At the PBEsol ΔSCF on r2SCAN geometries level, the O_i-N_i associate in silicon (charge +1, atom: N with 3 Si at 1.72 to 1.75 Å, part of the defect) (remark: such values missed their lab check; one k-point can split like atoms by about 0.3 eV) shows a core-level N 1s binding-energy shift (relative to N on Si's site at charge -1) of 0.53 eV.

At the HSE06-D3(BJ)//r2SCAN+rVV10 level, the reaction GeH4(g) → GeH3* + H* (dissociative adsorption) at the two atoms of one dimer (bare Si and bare Si) on clean Si0.75Ge0.25(001)-2×1, strained to the lattice of Si (−1.0%) (2.36 nm² cell) (remark: not checked against measurements; one random arrangement of the alloy) shows an adsorption energy before reaction (negative if bound) of -0.50 eV and a reaction energy (from the separated reactants to the product) of -2.40 eV.

At the r2SCAN meta-GGA level, oxygen interstitial (O_i) in low-density amorphous InGaZnO4, density 4.75 g/cc (at a site where it rests at charge 0 as a peroxide ion, with O bonded to Ga at 1.86 Å, and O bonded to Zn at 1.97 Å, In at 2.14 Å, Fermi level at the conduction band minimum, against ½O2) (remark: a learned potential made the glass; not checked against measurements, and a related check on crystals missed; one site in one model) shows a formation energy (charge 0) of 0.76 eV and a formation energy (charge -2) of -0.90 eV.

At the ωB97M-V/SMD//B3LYP-D4 level, the aqueous cleavage of the Si-O bond of Si(OSiH3)F2-OSiH3 (a cluster model of SiO2) by water (helped by H2PO4⁻) (3 further explicit waters, etchant at 1 mol/L, associative path) (remark: this method missed its lab check) shows a Gibbs energy of the reactant complex relative to the separated reactants (25 °C) of 22.4 kJ/mol, a Gibbs energy of the first transition state relative to the separated reactants (Si-O forms, 25 °C) of 40.9 kJ/mol, a Gibbs energy of the first intermediate relative to the separated reactants (adduct, 25 °C) of 24.2 kJ/mol, a Gibbs energy of the second intermediate relative to the separated reactants (adduct, 25 °C) of 15.0 kJ/mol, a Gibbs energy of the third intermediate relative to the separated reactants (adduct, 25 °C) of 36.9 kJ/mol and a Gibbs energy of the fourth transition state relative to the separated reactants (Si-O breaks, 25 °C) of 40.6 kJ/mol.

At the GGA-PBEsol level, the band of the Si-O stretch of OH bonded to Si (mixed with the motion of the slab's own bonds; the lower in wavenumber of 2 such; one mode per cell) at the reacting site after the step O-H* + SiMe2(NMe2)2 → O-SiMe(NMe2)2* + CH4 on (101) surface of α-cristobalite SiO2 with 4.9 Q³ silanols/nm² (supercell cross-section 1.6 nm²) (remark: such values missed their lab check in r2SCAN+rVV10; the product may have lower forms) shows a harmonic wavenumber of 890 cm-1.

At the ωB97X-D3(BJ) level, the protolytic ligand substitution of TaCl5(g) with HN(CH3)2(g) that produces Ta(N(CH3)2)Cl4(g) and releases HCl(g) shows a Ta-Cl distance (reacting bond in the first reactant) of 2.27 Å, a Ta-Cl Mayer bond order (reacting bond in the first reactant) of 1.22, a Hirshfeld charge on the Ta in the first reactant of 0.61 e, a H-N distance (reacting bond in the second reactant) of 1.01 Å and a H-N Mayer bond order (reacting bond in the second reactant) of 0.98.

According to r2SCAN+rVV10//rev-vdW-DF2, the reaction of adsorbed TiHI3 with adsorbed H to form adsorbed TiI3 and adsorbed H2 on the Al-terminated (110) facet of Al3Ti (remark: the same calculation in rev-vdW-DF2 missed its lab check; may include the slab's own magnetism; the saddle is only one stage's, and another may be higher; DFT didn't follow the whole path) has an activation barrier from the separately adsorbed reactants of 0.78 eV.

At the HSE06-D3//r2SCAN+rVV10 level, ZrCl4 adsorbed on NH2/NH3-terminated AlN(0001), 3 NH2 and 1 NH3 per 4 top Al atoms (adsorbed without dissociation, 1.00/nm²) (remark: not checked against measurements; the slab has an unscreened polarization field) shows an adsorption energy (negative if bound) of -2.01 eV.

According to RPBE//rev-vdW-DF2, atomic H adsorbed on Mo(110) precovered with 2.3 PhEt per nm² (1.75 nm² cell, PhEt: ethylbenzene) (remark: the same calculation in rev-vdW-DF2 missed its lab check on clean surfaces; the clean surface's cell may differ in width) has a change in adsorption energy from the clean surface (positive if weaker) of 0.08 eV.

At the r2SCAN+rVV10 level, a full inhibitor layer of bis(dimethylamino)dimethylsilane (bound by SiMe2(NMe2)2 → SiC4H12N* + C2H6N*) on bare TiN(100) (1.78 nm² cell, 1.1 molecules per nm²) (remark: this method missed its lab check on layers' densities and losses) shows a mean reaction energy per molecule of -1.56 eV and a reaction energy of putting back the most weakly held molecule of -1.59 eV.

At the rev-vdW-DF2//r2SCAN+rVV10 level, (ethylcyclopentadienyl)(pyrrolyl)ruthenium adsorbed on monoclinic ZrO2(-111), hydroxylated (4.5 bridging OH per nm²) (simulation cell cross-section 1.33 nm²) (remark: not checked against measurements) shows a molecular adsorption energy (negative if bound) of -1.43 eV.

According to ωB97M-V//ωB97X-D3(BJ), CrOCl⁻(g) → CrO(g) + Cl⁻(g) (remark: not checked against measurements) has a dissociation energy at 0 K of 2.71 eV.

At the RPBE at r2SCAN's lattice level, the H_i-Li_Ga associate in monoclinic gallium oxide (charge +1, at a 4-fold site of Ga, Cs symmetry, local vibrational mode: the 2nd highest of 2 found about its light atoms, a bend or wag of H across its bond to O) (remark: further local modes may be missing) shows a harmonic wavenumber of 858 cm-1.

According to PBE0-D3(BJ)//ωB97X-D3(BJ), the gas-phase dissociation TiCp(OH) → TiCp + OH (remark: not checked against measurements; a ground state's spin is unsure) has a bond dissociation energy at 0 K of 5.35 eV.

According to r2SCAN meta-GGA, polar orthorhombic (Pca21) Hf0.5Zr0.5O2 ((111) film at -2% biaxial strain, one quasi-random Hf16Zr16O64 cell, single domain, axis 1 the long one and 3 along the polarization as counted from fluorite) (remark: not checked against measurements) has a piezoelectric constant e33 of -1.72 C/m², a piezoelectric constant e31 of -1.40 C/m², a piezoelectric constant e32 of -1.72 C/m², a piezoelectric constant e15 of -0.19 C/m² and a piezoelectric constant e24 of 0.73 C/m².

At the r2SCAN+rVV10 level, one CH4 molecule in low-k organosilicate glass (SiCOH) with a 1:3 CH3:Si ratio (Si30C10O55H30 supercell) (energetically preferred site in one glass model, centered 3.07 Å from the nearest atom of the unperturbed network, closest approach H–H at 2.87 Å, guest at rest) (remark: the glass is a bond-switching model) shows a harmonic wavenumber of the guest with the glass held still (7th highest mode) of 1310 cm-1, a harmonic wavenumber of the guest with the glass held still (8th highest mode) of 1310 cm-1, a harmonic wavenumber of the guest with the glass held still (9th highest mode) of 1310 cm-1 and a harmonic wavenumber of the guest with the glass held still (10th highest mode) of 120 cm-1.

According to transition-state theory on optB88-vdW//r2SCAN+rVV10, the reaction MoCl5 → MoCl4* + Cl* at a full inhibitor layer of benzaldehyde (bound by benzaldehyde → C7H5O* + ½ H2; 2.0 per nm²), less one molecule per cell, on clean tungsten (110) surface (1.48 nm² supercell, gas pressure 10 Pa) (remark: not checked against measurements; with estimated vibrations) has a Arrhenius activation energy of the reaction from the adsorbed state (400 °C) of 0.41 eV, a log10 of the rate constant of the reaction from the adsorbed state in s⁻¹ (400 °C) of 10.1, a log10 of the reverse rate constant in s⁻¹ (400 °C) of 9.4 and a log10 of the forward rate per site in s⁻¹, ignoring the reverse reaction (400 °C) of 4.1.

According to HSE06 hybrid DFT, wurtzite Al0.67Sc0.33N doped with Ge (18.8% of cation sites), charge-compensated by cation vacancies (6.25% of cation sites) (zero external stress, random alloy modelled by one Al20Sc16Ge9N48 SQS) (remark: the same calculation in r2SCAN+rVV10 missed its lab check) has an electromechanical coupling kt² of 20.5 %.

At the r2SCAN+rVV10 level, a free-standing (011) film of 8 cation layers cut from polar orthorhombic (Pca21) Hf0.5Zr0.5O2 (polar axis c, Hf and Zr in alternate planes, 1×2 cell, with 1 × (OH⁻ added on the positive face and H⁺ added on the negative face) per 75 Å² cell) (remark: not checked against measurements; sensitive to the arrangement of H; the k-mesh can miss a band edge) shows an ionisation energy (polarization's positive face) of 5.99 eV, an ionisation energy (polarization's negative face) of 6.63 eV, an electron affinity (polarization's positive face) of 2.43 eV, an electron affinity (polarization's negative face) of 3.07 eV and a calculated band gap (counting any surface states) of 3.56 eV.

According to B2GP-PLYP-D3(BJ)//ωB97X-D3(BJ), the gas-phase dissociative ionization e⁻ + PO2(OH) → PO2⁺ + OH + 2 e⁻ (remark: not checked against measurements) has a thermochemical threshold energy at 0 K of 15.17 eV.

At the r2SCAN+rVV10 level, Nb adatom on a free-standing 1H-MoS2 monolayer with a V_S2 column vacancy (top and bottom S of the same column missing) (initial adsorption site, periodic layer of 79 atoms per supercell) shows a highest filled level relative to the vacuum (on the atom's side) of -5.07 eV and a lowest empty level relative to the vacuum (on the atom's side) of -4.53 eV.

At the a collision-limit estimate on r2SCAN-D4//PBE0-D3(BJ) level, the gas-phase reaction Ga(iPrCp)3 → Ga(iPrCp)2 + iPrCp (remark: not checked against measurements; a species has a lower, rearranged form) shows a log10 of an upper bound on the high-pressure rate constant in s⁻¹ (200 °C) of -3.9, a log10 of an upper bound on the high-pressure rate constant in s⁻¹ (300 °C) of 0.8 and a log10 of an upper bound on the high-pressure rate constant in s⁻¹ (400 °C) of 4.0.

At the B3LYP-D4/C-PCM level, the aqueous cleavage of the Si-Si bond of Si(GeH3)(SiH3)(OH)-SiH3 (a cluster model of SiGe) by HF2⁻ (3 further explicit waters, etchant at 1 mol/L, associative path) (remark: this method missed its lab check; rough, as its top isn't a saddle) shows a Gibbs energy rise at 25 °C (between the two points that set ωB97M-V's barrier) of 95.3 kJ/mol.

According to ωB97X-D3(BJ), the post-reaction complex for the gas-phase ligand metathesis TaF5 + AlH(CH3)2 → TaHF4 + Al(CH3)2F (S = 0) has a Ta-F distance (bond that the reaction breaks) of 2.09 Å, a Ta-F Mayer bond order (bond that the reaction breaks) of 0.49, a Al-H distance (bond that the reaction breaks) of 4.08 Å, a Al-H Mayer bond order (bond that the reaction breaks) of 0.00, a Ta-H distance (bond that the reaction forms) of 1.75 Å and a Ta-H Mayer bond order (bond that the reaction forms) of 1.00.